PBEsol predicts that a Sn-for-Ga substitution (Sn_Ga) in stannite GaZn2CuS4 (1-in-4 replacement) (remark: doubtful) has a net spin magnetization integrated over the cell of 0.101 μ_B and a largest local magnetic moment (spin contribution) of 0.020 μ_B.
PBE gives a Re-for-W substitution (Re_W) (site 3 of 3) in ordered W0.75Mo0.25S0.25Se1.75 [P3m1, #156] (1-in-9 replacement) (remark: doubtful) a net spin magnetization integrated over the cell of 0.384 μ_B and a largest local magnetic moment (spin contribution) of 0.111 μ_B.
WC predicts that Se substituting for Cl in Na3OCl [Pm-3m] (1 in 8) has a net spin magnetization integrated over the cell of 1 μ_B and a largest local magnetic moment (spin contribution) of 0.191 μ_B.
r²SCAN gives a Sb-for-Pb substitution (Sb_Pb) in ordered PbHf0.5Ti0.5O3 [I4mm, #107] (1-in-8 replacement) (remark: doubtful: the moment doesn't fit the electron count, so bands are partly filled on this k-mesh) a net spin magnetization integrated over the cell of 0.778 μ_B and a largest local magnetic moment (spin contribution) of 0.401 μ_B.
PBEsol predicts that a neutral vacant Si site (Va_Si) (site 1 of 2) in kyanite (Al2SiO5) [P-1, #2] (32-site supercell) has a net spin magnetization integrated over the cell of 4 μ_B and a largest local magnetic moment (spin contribution) of 0.735 μ_B.
HSE06 predicts that a neutral vacant N site (Va_N) (next to 1 Al and 3 Ga) in Al2GaN3 [P3m1, #156] (24-site supercell) (remark: doubtful) has a net spin magnetization integrated over the cell of 0.500 μ_B and a largest local magnetic moment (spin contribution) of 0.073 μ_B.
PBE gives a Fe-for-Ge substitution (Fe_Ge) in ordered ZnSi0.5Ge0.5As2 [I-4, #82] (1-in-4 replacement) a net spin magnetization integrated over the cell of 3.999 μ_B and a largest local magnetic moment (spin contribution) of 2.960 μ_B.
PBE predicts that a Sn-for-As substitution (Sn_As) in ordered K1.5Li1.5P0.5As0.5 [R3m, #160] (1-in-4 replacement) has a net spin magnetization integrated over the cell of 1 μ_B and a largest local magnetic moment (spin contribution) of 0.167 μ_B.
rev-vdW-DF2 predicts that a neutral Se-on-Mo antisite (Se_Mo) in ordered W0.5Mo0.5Se2 [P-6m2, #187] (24-site supercell) (remark: doubtful: the moment doesn't fit the electron count, so bands are partly filled on this k-mesh) has a net spin magnetization integrated over the cell of 0.625 μ_B and a largest local magnetic moment (spin contribution) of 0.197 μ_B.
PBE gives a neutral vacant Sn site (Va_Sn) (next to 3 Ge and 1 Si) in ordered Sn0.3Ge0.3Si0.4 [Cm, #8] (30-site supercell) a net spin magnetization integrated over the cell of 0.001 μ_B and a largest local magnetic moment (spin contribution) of 0.000 μ_B.
PBEsol gives a neutral vacant Te site (Va_Te) (next to 4 Bi and 2 Sb) in a sheet of Bi3SbSe3Te3 (20-site supercell) (remark: doubtful) a net spin magnetization integrated over the cell of 0.216 μ_B and a largest local magnetic moment (spin contribution) of 0.034 μ_B.
PBE+D3(BJ) gives a neutral Br interstitial (Br_i) in ordered Hf0.5Zr0.5Br4 [P2, #3] (30-site supercell) a net spin magnetization integrated over the cell of 1 μ_B and a largest local magnetic moment (spin contribution) of 0.326 μ_B.
LDA gives a Sb-for-Se substitution (Sb_Se) in Mg6S5Se [P3m1, #156] (1-in-4 replacement) (remark: doubtful: the moment doesn't fit the electron count, so bands are partly filled on this k-mesh) a net spin magnetization integrated over the cell of 0.556 μ_B and a largest local magnetic moment (spin contribution) of 0.152 μ_B.
PBE+D3(BJ) gives a Cl-for-S substitution (Cl_S) (next to 3 Sb) in a sheet of ordered BiSbS1.5Te1.5 (1-in-6 replacement) (remark: doubtful) a net spin magnetization integrated over the cell of 0.000 μ_B and a largest local magnetic moment (spin contribution) of 0.000 μ_B.
RPBE predicts that a Bi-for-Se substitution (Bi_Se) (next to 4 Cd) in Cd2ZnSe2Te [P3m1, #156] (12.5% Bi-doped) (remark: doubtful: the moment doesn't fit the electron count, so bands are partly filled on this k-mesh) has a net spin magnetization integrated over the cell of 0.767 μ_B and a largest local magnetic moment (spin contribution) of 0.167 μ_B.
rev-vdW-DF2 gives a Sc-for-Mo substitution (Sc_Mo) in ordered W0.5Mo0.5Te2 [P-6m2, #187] (1-in-4 replacement) (remark: doubtful: the moment doesn't fit the electron count, so bands are partly filled on this k-mesh) a net spin magnetization integrated over the cell of 0.558 μ_B and a largest local magnetic moment (spin contribution) of 0.108 μ_B.
PBE gives Ge substituting for N in NaNO3 [C2/c] (1 in 6) a net spin magnetization integrated over the cell of 0.980 μ_B and a largest local magnetic moment (spin contribution) of 0.132 μ_B.
LDA gives a neutral Mn interstitial (Mn_i) in MnMg3Te4 [P-4m2, #115] (32-site supercell) (remark: doubtful: the moment doesn't fit the electron count, so bands are partly filled on this k-mesh) a net spin magnetization integrated over the cell of 3.965 μ_B and a largest local magnetic moment (spin contribution) of 3.821 μ_B.
mBJ predicts that a neutral vacant Ge site (Va_Ge) in ordered Ge1.5Si1.5N4 [P-6, #174] (28-site supercell) has a net spin magnetization integrated over the cell of 4 μ_B and a largest local magnetic moment (spin contribution) of 0.617 μ_B.
PBE+D3(BJ) predicts that O substituting for N (site 3 of 8) in GeSi5N8 [Pm] (1 in 16) (remark: doubtful) has a net spin magnetization integrated over the cell of 0.999 μ_B.
AM05 gives a Ge-for-Al substitution (Ge_Al) (site 2 of 2) in gamma-AlH3 (8.33% Ge-doped) (remark: doubtful) a net spin magnetization integrated over the cell of 0.275 μ_B and a largest local magnetic moment (spin contribution) of 0.050 μ_B.
PBE predicts that a neutral vacant Si site (Va_Si) (site 3 of 4) in ordered Si0.5Ge0.375Sn0.125 [Pm, #6] (+0.75% biaxial epitaxial strain on (100) (ordered-phase indexing), 32-atom simulation cell) (remark: doubtful) has a net spin magnetization integrated over the cell of 0.370 μ_B and a largest local magnetic moment (spin contribution) of 0.065 μ_B.
vdW-DF2 gives a vanadium-for-Ti substitution in Sn2TiS6 [P-3m1, #164] (1-in-4 replacement) (remark: doubtful) a net spin magnetization integrated over the cell of 1 μ_B.
HSE06 predicts that a C-for-N substitution (C_N) (next to 3 Mn and 3 Mo) in Mo2MnMgN4 [P-3m1, #164] (25% C-doped) has a net spin magnetization integrated over the cell of 4 μ_B and a largest local magnetic moment (spin contribution) of 3.579 μ_B.